According to hybrid DFT (HSE06), indium vacancy near the Al2O3/In0.5Ga0.5As(110) interface (2.6 Å into the In0.5Ga0.5As from interface 2, the lower (110) face of In0.5Ga0.5As against Al2O3, at a site bonded to 4 As) (remark: one site in one model; one charge is only metastable; includes a wider rearrangement of the stack; the defect moves or rebonds away from this site; not converged with the cell's size; a charge may be bound only by the small cell; an unsure charge correction; this method missed its lab check) has a transition level above valence band of In0.5Ga0.5As (-1/-3) of 0.82 eV, a transition level below conduction band of In0.5Ga0.5As (-1/-3) of -0.30 eV, a transition level above valence band of amorphous Al2O3 (-1/-3) of 4.12 eV and a transition level below conduction band of amorphous Al2O3 (-1/-3) of 1.32 eV. According to DFT (r2SCAN), an In vacancy near the interface of In0.5Ga0.5As strained in-plane to the InP(001) lattice (5.1 Å into the In0.5Ga0.5As from interface 1, at a site bonded to 4 As) (remark: one site in one model; a metastable level in HSE06; the defect moves or rebonds away from this site; the same calculation in HSE06 missed its lab check) has a transition level above valence band of In0.5Ga0.5As (+3/+2) of 0.02 eV.